B1WC predicts that the Mg-Ti-Ir-Al compound MgTiIrAl in #216 has a Poisson's ratio ν_H in the Hill approximation of 0.285, a v_L (polycrystal) of 5.855 km/s, a transverse acoustic velocity v_T in polycrystalline form of 3.209 km/s and a θ_D from the mean sound velocity of 435.1 K.
r2SCAN gives the Co-Pt-Ni-Al compound CoPtNi3Al5 in #107 (-1.5% isotropic strain within the (001) plane) a DOS within ~0.4 eV of E_F of 0.465 states/eV per atom, a strain energy E_s of 2.804 meV atom⁻¹ and an average in-plane stress (tensile positive) of -2.337 GPa.
LDA predicts that WHf2Se3Te3 in #156 has a formation energy of -0.8 eV/atom.
rev-vdW-DF2 gives Bi4In4Se8TeS3 in Pm a formation energy of -0.4 eV/atom.
HSE06 predicts that theta-aluminum(III) oxide has a calculated E_g (direct) of 6.893 eV and a m_h* (harmonic average over directions) of 4.191 m_e. When Al2O3 (α (sapphire), R-3c) is measured, the band gap is 8.8 eV.
MACE-MPA-0 (machine-learned potential) predicts that Ba3Ce4O9 in R3 has a lowest optical-branch frequency at the BZ center (negative for an imaginary mode) of 44.34 cm^-1.
EAM (force field) predicts that the Ag-Cu compound AgCu7 in #166 (remark: without LO-TO splitting) has a highest Γ-point phonon frequency of 268 cm^-1.
PBEsol+SOC gives Al2NiVMn2Ti2 in #115 (remark: doubtful) a net magnetic moment μ of 0.3 Bohr magnetons per atom.